Calculated properties

Q: What does scalar-relativistic r2SCAN give for an isolated system of one neutral nickel atom and one neutral copper atom (b = 0 trajectory on the lowest electronic state found, as a function of relative translational energy) (remark: not checked against measurements)?
A: The distance of closest approach (at 1000 eV) is 0.531 Å and the distance of closest approach (at 3000 eV) is 0.3802 Å.

Task: estimate the scalar-relativistic ωB97M-V result for an isolated system of one neutral gallium atom and one neutral rhodium atom (b = 0 trajectory on the lowest electronic state found, as a function of relative translational energy) (remark: not checked against measurements).
Answer: distance of closest approach (at 1 eV) 1.736 Å, distance of closest approach (at 3 eV) 1.665 Å, distance of closest approach (at 10 eV) 1.520 Å, distance of closest approach (at 30 eV) 1.331 Å, distance of closest approach (at 100 eV) 1.085 Å and distance of closest approach (at 300 eV) 0.847 Å

Task: estimate the scalar-relativistic Hartree-Fock result for an isolated system of one neutral technetium atom and one neutral lanthanum atom (b = 0 trajectory on the lowest electronic state found, as a function of relative translational energy) (remark: not checked against measurements).
Answer: distance of closest approach (at 3 eV) 1.974 Å, distance of closest approach (at 10 eV) 1.705 Å, distance of closest approach (at 30 eV) 1.472 Å, distance of closest approach (at 100 eV) 1.214 Å, distance of closest approach (at 300 eV) 0.976 Å and distance of closest approach (at 1000 eV) 0.716 Å

Q: What does scalar-relativistic CCSD(T) give for an isolated pair of neutral Li and Pd atoms (lowest electronic state found, head-on collision, by centre-of-mass energy) (remark: not checked against measurements)?
A: The distance of closest approach (at 1000 eV) is 0.3231 Å and the distance of closest approach (at 3000 eV) is 0.1903 Å.

Q: What does scalar-relativistic LDA give for an isolated system of one neutral phosphorus atom and one neutral strontium atom (b = 0 trajectory on the lowest electronic state found, as a function of relative translational energy) (remark: not checked against measurements)?
A: The distance of closest approach (at 1 eV) is 1.919 Å, the distance of closest approach (at 3 eV) is 1.802 Å, the distance of closest approach (at 10 eV) is 1.576 Å, the distance of closest approach (at 30 eV) is 1.319 Å, the distance of closest approach (at 100 eV) is 1.037 Å and the distance of closest approach (at 300 eV) is 0.763 Å.

Q: What does scalar-relativistic PBE0 give for an isolated system of one neutral gallium atom and one neutral niobium atom (b = 0 trajectory on the lowest electronic state found, as a function of relative translational energy) (remark: not checked against measurements)?
A: The distance of closest approach (at 1000 eV) is 0.612 Å and the distance of closest approach (at 3000 eV) is 0.434 Å.

Task: estimate the scalar-relativistic MP2 result for an isolated system of one neutral rhodium atom and one neutral xenon atom (b = 0 trajectory on the lowest electronic state found, as a function of relative translational energy) (remark: not checked against measurements).
Answer: distance of closest approach (at 1 eV) 2.061 Å, distance of closest approach (at 3 eV) 1.939 Å, distance of closest approach (at 10 eV) 1.736 Å, distance of closest approach (at 30 eV) 1.499 Å, distance of closest approach (at 100 eV) 1.228 Å and distance of closest approach (at 300 eV) 0.981 Å

Task: estimate the scalar-relativistic r2SCAN result for an isolated system of one neutral oxygen atom and one neutral fluorine atom (b = 0 trajectory on the lowest electronic state found, as a function of relative translational energy) (remark: not checked against measurements; the basis may hold a barely bound electron too tightly).
Answer: distance of closest approach (at 30 eV) 0.765 Å

Task: estimate the scalar-relativistic CCSD(T) result for an isolated system of one neutral helium atom and one neutral tin atom (b = 0 trajectory on the lowest electronic state found, as a function of relative translational energy) (remark: not checked against measurements).
Answer: distance of closest approach (at 1000 eV) 0.2832 Å and distance of closest approach (at 3000 eV) 0.1605 Å

Task: estimate the scalar-relativistic Hartree-Fock result for an isolated system of one neutral silver atom and one neutral thallium atom (b = 0 trajectory on the lowest electronic state found, as a function of relative translational energy) (remark: not checked against measurements; lacks spin-orbit coupling, which matters here).
Answer: distance of closest approach (at 1 eV) 2.281 Å, distance of closest approach (at 3 eV) 2.099 Å, distance of closest approach (at 10 eV) 1.830 Å, distance of closest approach (at 30 eV) 1.571 Å and distance of closest approach (at 100 eV) 1.284 Å

Task: estimate the scalar-relativistic r2SCAN result for an isolated system of one neutral helium atom and one neutral niobium atom (b = 0 trajectory on the lowest electronic state found, as a function of relative translational energy) (remark: not checked against measurements).
Answer: distance of closest approach (at 1000 eV) 0.2592 Å and distance of closest approach (at 3000 eV) 0.1461 Å

Task: estimate the scalar-relativistic Hartree-Fock result for an isolated pair of neutral Al and Tc atoms (lowest electronic state found, head-on collision, by centre-of-mass energy) (remark: not checked against measurements).
Answer: distance of closest approach (at 1000 eV) 0.514 Å and distance of closest approach (at 3000 eV) 0.3424 Å

Task: estimate the scalar-relativistic Hartree-Fock result for an isolated pair of neutral Cl and Zn atoms (lowest electronic state found, head-on collision, by centre-of-mass energy) (remark: not checked against measurements).
Answer: distance of closest approach (at 1000 eV) 0.4987 Å and distance of closest approach (at 3000 eV) 0.3311 Å

Task: estimate the scalar-relativistic CCSD(T) result for an isolated system of one neutral potassium atom and one neutral scandium atom (b = 0 trajectory on the lowest electronic state found, as a function of relative translational energy) (remark: not checked against measurements).
Answer: distance of closest approach (at 1000 eV) 0.477 Å and distance of closest approach (at 3000 eV) 0.3119 Å

Q: What does scalar-relativistic LDA give for an isolated system of one neutral cobalt atom and one neutral palladium atom (b = 0 trajectory on the lowest electronic state found, as a function of relative translational energy) (remark: not checked against measurements)?
A: The distance of closest approach (at 1 eV) is 1.653 Å, the distance of closest approach (at 3 eV) is 1.588 Å, the distance of closest approach (at 10 eV) is 1.450 Å, the distance of closest approach (at 30 eV) is 1.266 Å, the distance of closest approach (at 100 eV) is 1.030 Å and the distance of closest approach (at 300 eV) is 0.811 Å.

Task: estimate the scalar-relativistic ωB97M-V result for an isolated system of one neutral arsenic atom and one neutral strontium atom (b = 0 trajectory on the lowest electronic state found, as a function of relative translational energy) (remark: not checked against measurements).
Answer: distance of closest approach (at 1000 eV) 0.617 Å and distance of closest approach (at 3000 eV) 0.4337 Å

Task: estimate the scalar-relativistic PBE0 result for an isolated system of one neutral nickel atom and one neutral silver atom (b = 0 trajectory on the lowest electronic state found, as a function of relative translational energy) (remark: not checked against measurements).
Answer: distance of closest approach (at 1 eV) 1.858 Å, distance of closest approach (at 3 eV) 1.747 Å, distance of closest approach (at 10 eV) 1.555 Å, distance of closest approach (at 30 eV) 1.333 Å, distance of closest approach (at 100 eV) 1.069 Å and distance of closest approach (at 300 eV) 0.830 Å

Q: What does scalar-relativistic MP2 give for an isolated pair of neutral Mg and Hg atoms (lowest electronic state found, head-on collision, by centre-of-mass energy) (remark: not checked against measurements)?
A: The distance of closest approach (at 1 eV) is 2.313 Å, the distance of closest approach (at 3 eV) is 2.006 Å, the distance of closest approach (at 10 eV) is 1.658 Å, the distance of closest approach (at 30 eV) is 1.355 Å, the distance of closest approach (at 100 eV) is 1.057 Å and the distance of closest approach (at 300 eV) is 0.801 Å.

Q: What does scalar-relativistic PBE0 give for an isolated system of one neutral zirconium atom and one neutral silver atom (b = 0 trajectory on the lowest electronic state found, as a function of relative translational energy) (remark: not checked against measurements)?
A: The distance of closest approach (at 1 eV) is 2.051 Å, the distance of closest approach (at 3 eV) is 1.915 Å, the distance of closest approach (at 10 eV) is 1.680 Å, the distance of closest approach (at 30 eV) is 1.429 Å, the distance of closest approach (at 100 eV) is 1.153 Å and the distance of closest approach (at 300 eV) is 0.918 Å.

Task: estimate the scalar-relativistic MP2 result for an isolated pair of neutral Rh and Tl atoms (lowest electronic state found, head-on collision, by centre-of-mass energy) (remark: not checked against measurements; lacks spin-orbit coupling, which matters here; far from CCSD(T), as second order isn't enough).
Answer: distance of closest approach (at 1 eV) 1.922 Å, distance of closest approach (at 3 eV) 1.859 Å and distance of closest approach (at 10 eV) 1.715 Å

Task: estimate the scalar-relativistic ωB97M-V result for an isolated system of one neutral iron atom and one neutral rubidium atom (b = 0 trajectory on the lowest electronic state found, as a function of relative translational energy) (remark: not checked against measurements).
Answer: distance of closest approach (at 1 eV) 2.160 Å, distance of closest approach (at 3 eV) 1.884 Å, distance of closest approach (at 10 eV) 1.563 Å, distance of closest approach (at 30 eV) 1.296 Å, distance of closest approach (at 100 eV) 1.025 Å and distance of closest approach (at 300 eV) 0.803 Å

Task: estimate the scalar-relativistic r2SCAN result for an isolated system of one neutral gallium atom and one neutral barium atom (b = 0 trajectory on the lowest electronic state found, as a function of relative translational energy) (remark: not checked against measurements).
Answer: distance of closest approach (at 1000 eV) 0.659 Å and distance of closest approach (at 3000 eV) 0.4672 Å

Q: What does scalar-relativistic PBE0 give for an isolated pair of neutral N and Sc atoms (lowest electronic state found, head-on collision, by centre-of-mass energy) (remark: not checked against measurements; the basis may hold a barely bound electron too tightly)?
A: The distance of closest approach (at 300 eV) is 0.543 Å.

Q: What does scalar-relativistic CCSD(T) give for an isolated system of one neutral niobium atom and one neutral tellurium atom (b = 0 trajectory on the lowest electronic state found, as a function of relative translational energy) (remark: not checked against measurements)?
A: The distance of closest approach (at 1000 eV) is 0.706 Å and the distance of closest approach (at 3000 eV) is 0.504 Å.

Task: estimate the scalar-relativistic r2SCAN result for an isolated system of one neutral rubidium atom and one neutral ruthenium atom (b = 0 trajectory on the lowest electronic state found, as a function of relative translational energy) (remark: not checked against measurements).
Answer: distance of closest approach (at 1000 eV) 0.654 Å and distance of closest approach (at 3000 eV) 0.4669 Å

Q: What does scalar-relativistic PBE0 give for an isolated system of one neutral aluminum atom and one neutral chlorine atom (b = 0 trajectory on the lowest electronic state found, as a function of relative translational energy) (remark: not checked against measurements)?
A: The distance of closest approach (at 1 eV) is 1.548 Å, the distance of closest approach (at 3 eV) is 1.494 Å, the distance of closest approach (at 10 eV) is 1.366 Å, the distance of closest approach (at 30 eV) is 1.173 Å, the distance of closest approach (at 100 eV) is 0.876 Å and the distance of closest approach (at 300 eV) is 0.622 Å.

Q: What does scalar-relativistic PBE0 give for an isolated system of one neutral magnesium atom and one neutral xenon atom (b = 0 trajectory on the lowest electronic state found, as a function of relative translational energy) (remark: not checked against measurements)?
A: The distance of closest approach (at 1 eV) is 2.632 Å, the distance of closest approach (at 3 eV) is 2.200 Å, the distance of closest approach (at 10 eV) is 1.782 Å, the distance of closest approach (at 30 eV) is 1.426 Å, the distance of closest approach (at 100 eV) is 1.052 Å and the distance of closest approach (at 300 eV) is 0.788 Å.

Task: estimate the scalar-relativistic LDA result for an isolated system of one neutral carbon atom and one neutral rhenium atom (b = 0 trajectory on the lowest electronic state found, as a function of relative translational energy) (remark: not checked against measurements; lacks spin-orbit coupling, which matters here).
Answer: distance of closest approach (at 1 eV) 1.270 Å, distance of closest approach (at 3 eV) 1.240 Å, distance of closest approach (at 10 eV) 1.160 Å, distance of closest approach (at 30 eV) 1.028 Å and distance of closest approach (at 100 eV) 0.833 Å

Q: What does scalar-relativistic PBE0 give for an isolated system of one neutral beryllium atom and one neutral silicon atom (b = 0 trajectory on the lowest electronic state found, as a function of relative translational energy) (remark: not checked against measurements)?
A: The distance of closest approach (at 1000 eV) is 0.2402 Å and the distance of closest approach (at 3000 eV) is 0.1273 Å.

Task: estimate the scalar-relativistic r2SCAN result for an isolated system of one neutral sulfur atom and one neutral rhenium atom (b = 0 trajectory on the lowest electronic state found, as a function of relative translational energy) (remark: not checked against measurements).
Answer: distance of closest approach (at 300 eV) 0.818 Å, distance of closest approach (at 1000 eV) 0.583 Å and distance of closest approach (at 3000 eV) 0.412 Å

Task: estimate the scalar-relativistic CCSD(T) result for an isolated pair of neutral F and V atoms (lowest electronic state found, head-on collision, by centre-of-mass energy) (remark: not checked against measurements).
Answer: distance of closest approach (at 1 eV) 1.299 Å, distance of closest approach (at 3 eV) 1.254 Å, distance of closest approach (at 10 eV) 1.147 Å, distance of closest approach (at 30 eV) 0.981 Å, distance of closest approach (at 100 eV) 0.754 Å and distance of closest approach (at 300 eV) 0.568 Å

Q: What does scalar-relativistic r2SCAN give for an isolated pair of neutral S and Kr atoms (lowest electronic state found, head-on collision, by centre-of-mass energy) (remark: not checked against measurements)?
A: The distance of closest approach (at 1000 eV) is 0.524 Å and the distance of closest approach (at 3000 eV) is 0.347 Å.